DFT results

ScB3N4 in Amm2, orthorhombic was studied in DFT (r2SCAN), where its hole conductivity effective mass (directional harmonic mean) equals 1.097 m₀.

Ba3PbO5 in P-43m was studied in DFT (r2SCAN) (remark: doubtful), where its hole conductivity effective mass (directional harmonic mean) equals 1.216 m₀.

C18H12F4 in P-1, triclinic (uniaxial strain ε = -2% along [010]) was studied in non-SCC DFTB+LJ (tight binding) (remark: doubtful), where its hole conductivity effective mass (directional harmonic mean) equals 3.962 m₀.

Within DFT-PBEsol, La2Y3ScO9 in P3m1, trigonal (remark: doubtful) is found to have a hole conductivity effective mass (directional harmonic mean) of 2.543 m₀.

Within LDA+U, Ba3Ti2O7 in Imm2 (-3% biaxial strain in the (010) plane) is found to have a hole conductivity effective mass (directional harmonic mean) of 1.474 m₀.

Zr3WN6 in Cmc21, orthorhombic was studied in DFT-PBEsol, where its hole conductivity effective mass (directional harmonic mean) equals 1.631 m₀.

C9H4Cl3IO in P-1, triclinic was studied in rVV10, where its hole conductivity effective mass (directional harmonic mean) equals 2.500 m₀.

Cd8S6TeSe in Pm was studied in DFT (r2SCAN), where its hole conductivity effective mass (directional harmonic mean) equals 0.387 m₀ and its 50th-percentile optical transition energy equals 5.723 eV.

Within r2SCAN+D3(BJ), Kr in Fm-3m (at 4 GPa) (remark: doubtful) is found to have a hole conductivity effective mass (directional harmonic mean) of 1.144 m₀.

CsLaO2 in R-3m was studied in DFT (r2SCAN), where its hole conductivity effective mass (directional harmonic mean) equals 1.071 m₀.

Within DFT (LDA), Li3AgSc4Se8 in P-3m1 is found to have a hole conductivity effective mass (directional harmonic mean) of 0.270 m₀.

Pb2MgSnTe4 in R3m, rhombohedral was studied in DFT-PBEsol, where its hole conductivity effective mass (directional harmonic mean) equals 0.121 m₀.

Within DFT (LDA), Al3Ga3S6TeSe2 in Cm (+3% biaxial strain in the (001) plane) is found to have a hole conductivity effective mass (directional harmonic mean) of 0.830 m₀.

InAlSb2 in R3m (-2% biaxial strain in the (0001) plane) was studied in DFT (r2SCAN), where its hole conductivity effective mass (directional harmonic mean) equals 0.134 m₀, its strain energy per atom equals 8.904 meV atom⁻¹ and its mean biaxial stress (tension positive) equals -2.277 GPa.

Within AM05, Hf3Si3N8 in R3, rhombohedral is found to have a hole conductivity effective mass (directional harmonic mean) of 1.529 m₀.

TeAsBr in C2/m, monoclinic (keeping the TeAsI lattice) was studied in LAK (remark: doubtful), where its hole conductivity effective mass (directional harmonic mean) equals 1.016 m₀.

Within PBEsol+SOC, Na2MgH4 in I4/mmm, tetragonal (remark: doubtful) is found to have a hole conductivity effective mass (directional harmonic mean) of 0.966 m₀.

InGa7Se5S3 in P3m1, trigonal (external pressure of 1.5 GPa) was studied in rev-vdW-DF2, where its hole conductivity effective mass (directional harmonic mean) equals 0.230 m₀.

SnF4 in C2/c, monoclinic was studied in MGGAC (remark: doubtful), where its hole conductivity effective mass (directional harmonic mean) equals 2.593 m₀.

Within GLLB-SC, AlGaTeSSe in Pc, monoclinic (applied [100]–[010] shear of +2.25%) is found to have a hole conductivity effective mass (directional harmonic mean) of 0.567 m₀.

Within DFT (LDA), GaBr2 in C2/m, monoclinic (external pressure of 3 GPa) is found to have a hole conductivity effective mass (directional harmonic mean) of 0.550 m₀.

CO2 in C2/c, monoclinic (external pressure of 6 GPa) was studied in DFT (LDA), where its hole conductivity effective mass (directional harmonic mean) equals 2.218 m₀.

TaIrCuIn in F-43m, cubic was studied in vdW-DF-C09 (remark: doubtful: the gap is so narrow that the bands may be inverted), where its hole conductivity effective mass (directional harmonic mean) equals 0.774 m₀.

Y6ScInN8 in P2/m, monoclinic (uniaxial strain ε = +1.6% along [100]) was studied in DFT (r2SCAN), where its hole conductivity effective mass (directional harmonic mean) equals 0.483 m₀, its strain energy per atom equals 2.975 meV atom⁻¹ and its uniaxial stress (tension positive) equals 4.401 GPa.